| compound | space group | theory | result |
|---|---|---|---|
| MgZnGa₄O₈ (magnesium zinc gallium oxide) | R3m | GGA-PBEsol | polycrystalline shear modulus in the Voigt-Reuss-Hill approximation 84.12 GPa; E_VRH 218.9 GPa; C11 323.1 GPa; C12 130.6 GPa; C13 108.2 GPa |
| La₂InN (lanthanum indium nitride) | P6₃/mmc | PET-OMat-S (machine-learned potential) | polycrystalline shear modulus in the Voigt-Reuss-Hill approximation 21.32 GPa; E_VRH 56.69 GPa; C11 78.60 GPa; C12 38.58 GPa; C13 42.18 GPa; C33 100.6 GPa |